Within NEVPT2, LiNbO3-type GeO3Zn is found to have a position of the ³T_2(³F) band of Ni²⁺ of 1.05 eV, an E(³T_1(F)) of Ni²⁺ of 1.79 eV and a Ni(II) ³T1(P) d–d band energy of 3.36 eV.